Computed values

1. o-hafnia (Pca2₁), oxygen vacancy defect complexed with aluminum on the hafnium site (v_O–Al_Hf), charge 0, spin 1/2, on the O site with 4 Hf at a mean 2.18 Å, about C1 symmetry, nucleus: Hf with 6 O at 2.03 to 2.25 Å, 3.42 Å from the atom with the most spin: HSE (remark: hardly checked against measurements for such a metal; the electron may be partly the host's own; the orbital term is left out, and may be large; the isotropic part lacks core polarization) smallest-magnitude principal value of the ¹⁷⁷Hf hyperfine tensor 14.9 MHz, ¹⁷⁷Hf principal hyperfine coupling constant (middle by magnitude) 18.0 MHz, ¹⁷⁷Hf principal hyperfine coupling constant (largest in magnitude) 37.7 MHz